First-principles data

Within r2SCAN, Co₇YLa₁₂ (No. 148) is found to have a magnetic moment per atom of 0.00 μB/atom.